| Formula | Theory | Remark | Result |
|---|---|---|---|
| I4/mmm NbPd3(001)/Cm InGa3N4(010) [wurtzite (11-20)] interface | r²SCAN+rVV10 with HSE06 band edges | this method failed a lab check: a barrier's change between two metals on one substrate | Schottky barrier Φn 0.215 eV; Schottky barrier Φp 1.97 eV |
| R32 Ni3Se2(10-11)/Pna2_1 CdP2(100) interface | r²SCAN+rVV10 with HSE06 band edges | this method failed a lab check: a barrier's change between two metals on one substrate | Schottky barrier Φn 1.27 eV; Schottky barrier Φp 0.845 eV |
| Fm-3m ZrC(100)/P2_1/c La2SiO5(10-1) interface | r²SCAN+rVV10 with HSE06 band edges | this method failed a lab check: a barrier's change between two metals on one substrate | Schottky barrier Φn 2.55 eV; Schottky barrier Φp 3.69 eV |
| R-3c LaCuO3(01-12)/P4/nmm SmSF(001) interface | r²SCAN+rVV10 with HSE06 band edges | this method failed a lab check: a barrier's change between two metals on one substrate; 4f levels left out | Schottky barrier Φn 1.85 eV; Schottky barrier Φp 0.189 eV |
| amorphous SiZrO4 on 4H-SiC | r²SCAN with hybrid band edges | a learned potential made the glass; this method failed a lab check: barrier for electrons | conduction band offset (insulator relative to the semiconductor) 1.27 eV |
| Fd-3m LaRh2(110) on Pmc21 AlGaN2(100) [wurtzite (11-20)] | r²SCAN+rVV10 with HSE06 band edges | this method failed a lab check: a barrier's change between two metals on one substrate | Schottky barrier Φn 2.11 eV; Schottky barrier Φp 2.28 eV |
| Fm-3m ZrB12(111)/C2/c ZnSiO3(100) interface | r²SCAN+rVV10 with HSE06 band edges | this method failed a lab check: a barrier's change between two metals on one substrate | Schottky barrier Φn 1.45 eV; Schottky barrier Φp 4.10 eV |
| Pm-3m YbPd(110) on Fd-3m Ge(110) | r²SCAN+rVV10 with HSE06 band edges | this method failed a lab check: a barrier's change between two metals on one substrate | Schottky barrier Φn 0.702 eV; Schottky barrier Φp -0.0311 eV |